Compound & Symmetry & System & Method & Result \\
\hline
orthorhombic Ag3La2Pt4Zn & C222 & +2% biaxial strain parallel to (100), zero out-of-plane strain & HSE06 hybrid DFT & calculated VBM–CBM gap 0.00 eV \\
tetragonal Al2AsBP2 & I-4m2 & -1% uniaxial strain parallel to [100] & DFT (PBEsol) & V/N 17.9 Å3/atom \\